DFT results

Calculations on CsI3Li2 in P-4m2, no. 115 with HSE06 yield a mass per unit volume of 3.812 g/cc, an average nearest-neighbour interatomic distance of 2.985 Å, a cell parameter a of 4.595 Å, a cell parameter along the c axis of 10.88 Å and an average distance from the I site to its first coordination shell of 2.794 Å.
Calculations on Mo3NbSe3Te5 in P3m1, no. 156 with rev-vdW-DF2 yield a mass per unit volume of 7.327 g/cc, an average nearest-neighbour interatomic distance of 2.660 Å, a cell parameter a of 3.468 Å, a cell parameter along the c axis of 27.32 Å and a mean distance between the niobium site and the 6 closest atoms of 2.784 Å.
Calculations on GaPd2Zr in P63/mmc, no. 194 with r2SCAN yield a mass per unit volume of 9.085 g/cc, an average nearest-neighbour interatomic distance of 2.652 Å, a cell parameter a of 4.294 Å, a cell parameter along the c axis of 8.559 Å and a mean distance between the palladium site and the 11 closest atoms of 2.786 Å.
Calculations on B2Ba2O6Zn in R-3m, no. 166 with r2SCAN yield a mass per unit volume of 5.524 g/cc, an average nearest-neighbour interatomic distance of 1.702 Å, a cell parameter a of 5.365 Å, a cell parameter along the c axis of 16.55 Å and a mean distance between the zinc site and the 6 closest atoms of 2.137 Å.